First-principles data

low quartz (SiO₂), substitutional C on the O site complexed with substitutional Sn on the Si site, charge -1, spin 1/2, about C1 symmetry, nucleus: O with 1 Si at 1.58 Å and 1 Sn at 1.96 Å, 3.31 Å from the atom with the most spin by DFT-HSE06 -> a_iso(¹⁷O) -9.25 MHz, b(¹⁷O) in A∥ = a + 2b -2.06 MHz, ¹⁷O nuclear quadrupole coupling e²Qq/h -4.82 MHz, quadrupolar asymmetry parameter ηQ 0.57, integrated spin magnetization in the atom's Voronoi volume 0.013 electrons, l = 0 projected spin population in the atom's PAW sphere 0.001 electrons
monoclinic HfO2 [P21/c], Cu on Hf's site, charge +1, spin 1, about C1 symmetry, nucleus: O with 1 Cu at 1.84 Å and 2 Hf at 2.32 to 2.41 Å, with the most spin by PBEsol on HSE06 geometries (remark: a lower, rearranged state exists; the ground state is unsure) -> a_iso(¹⁷O) -12.4 MHz, b(¹⁷O) in A∥ = a + 2b -30.4 MHz, ¹⁷O nuclear quadrupole coupling e²Qq/h -2.07 MHz, integrated spin magnetization in the atom's Voronoi volume 0.519 electrons